| Compound | Space group | Method | Result |
|---|---|---|---|
| magnesium iridium gallium silicide (Mg2Ir5GaSi2) | P4/mbm | DFT (r2SCAN) | ρλ figure of merit along the worst transport axis 39.8 ×10⁻¹⁶ Ω m² |
| intermetallic V4Cr2Mn3 | P-3m1 | DFT (r2SCAN) | ρλ figure of merit along the worst transport axis 82.2 ×10⁻¹⁶ Ω m² |
| intermetallic Mg3Pd5 | Pbam | DFT (r2SCAN) | ρλ figure of merit along the worst transport axis 20.6 ×10⁻¹⁶ Ω m² |
| ordered Zr2In0.5Al0.5 | C2/m | DFT (r2SCAN) | ρλ figure of merit along the worst transport axis 33.7 ×10⁻¹⁶ Ω m² |
| Ca2Ni6SiB | R-3m | DFT (r2SCAN) | ρλ figure of merit along the worst transport axis 28.3 ×10⁻¹⁶ Ω m² |
| intermetallic Co5Ru | Cm | DFT (r2SCAN) | ρλ figure of merit along the worst transport axis 19.3 ×10⁻¹⁶ Ω m²; transport spin polarisation 38 % |
| titanium gold silicide (Ti5Au2Si2) | Cmce | DFT (r2SCAN) | ρλ figure of merit along the worst transport axis 49.2 ×10⁻¹⁶ Ω m² |
| lanthanum gold germanide (La2Au6Ge3) | P-62m | DFT (r2SCAN) | ρλ figure of merit along the worst transport axis 28.5 ×10⁻¹⁶ Ω m² |
| La12Cu5Ga | Immm | DFT (r2SCAN) | ρλ figure of merit along the worst transport axis 29.1 ×10⁻¹⁶ Ω m² |
| intermetallic MgGa3 | Pmm2 | DFT (r2SCAN) | ρλ figure of merit along the worst transport axis 8.69 ×10⁻¹⁶ Ω m² |
| intermetallic YCo2 | P6/mmm | DFT (r2SCAN) | ρλ figure of merit along the worst transport axis 111 ×10⁻¹⁶ Ω m² |
| intermetallic PuBi2 | Cmcm | r2SCAN+rVV10 | ρλ figure of merit along the worst transport axis 88.1 ×10⁻¹⁶ Ω m² |